Crystal & Space group & Case & Theory & Remark & Result \\
\hline
In$_2$Ga$_2$PAs$_3$ & R3m & - & LDA & - & volume 24.2 Å³/atom \\
Zr$_2$MoAg & P4/mmm & - & PBEsol & - & resistivity times mean free path, ρλ (mean over directions) 10.33 10⁻¹⁶ Ω m²; resistivity times mean free path, ρλ (in the basal plane) 10.71 10⁻¹⁶ Ω m²; resistivity times mean free path, ρλ (along c) 9.627 10⁻¹⁶ Ω m²; Poisson's ratio (Hill average) 0.380; longitudinal speed of sound in a polycrystal 4.584 km/s; transverse speed of sound in a polycrystal 2.015 km/s \\
cubic francium potassium yttrium bromide (Fr₂KYBr₆) & Fm3̄m, No. 225 & - & PET-MAD-S 1.6 (machine-learned potential) & - & lowest optical phonon at the zone centre (negative if imaginary) 17.08 cm⁻¹ \\
Pb$_2$Hg$_2$SeTe$_3$ & R$\bar{3}$m & - & PBEsol & - & bulk modulus 52 GPa \\
Sc$_4$AgZn & P4/mmm & - & HSE06 & - & density of states within about 0.2 eV of the Fermi level 0.966 states/eV per atom \\
Hf$_2$Se$_3$Te & P3m1 & -2.25% uniaxial deformation along [1$\bar{1}$00] & SOGGA & - & theoretical band gap 0.00 eV \\
Pd$_4$S & P$\bar{4}$2$_1$c & - & SevenNet-l3i5 (machine-learned potential) & - & lowest optical phonon at the zone centre (negative if imaginary) 48.61 cm⁻¹ \\
Be$_4$Te$_3$O & P$\bar{4}$3m & - & MACE-MPA-0 (machine-learned potential) & - & longitudinal speed of sound in a polycrystal 5.117 km/s; transverse speed of sound in a polycrystal 2.586 km/s; elastic Debye temperature 332.2 K \\
AlSeF & C2/m & - & HSE06+D3(BJ) & - & theoretical band gap 4.44 eV \\
InGa$_2$AlP$_4$ & P3m1 & - & r2SCAN & without LO-TO splitting & highest zone-center phonon frequency 449 cm-1 \\
CdAl$_4$P$_4$Se & R3m & - & r2SCAN & - & lowest optical phonon at the zone centre (negative if imaginary) 41.87 cm⁻¹; mean lattice thermal conductivity at 300 K 16.92 W/(m K); lattice thermal conductivity across the c axis at 300 K 22.85 W/(m K); mean lattice thermal conductivity at 300 K with a single isotope of each element 17.25 W/(m K) \\
CuZnGe & F$\bar{4}$3m & - & AM05 & - & volume 15.4 Å³/atom \\